Computed values

1. regular bond between Si and O near the interface of amorphous SiO2 on β-phase Ga2O3(-201), 1.7 Å into the amorphous SiO2 from interface 1, total charge 0, reaction: Si-O + a free H atom → Si• + H-O: HSE06 (remark: one path at one site in one model; the bonds that change differ from those named; an end point may not be fully relaxed; the path dips below its start; the reactants have a lower arrangement; not checked against measurements) initial-state energy relative to the neutral site and a free H atom 0.40 eV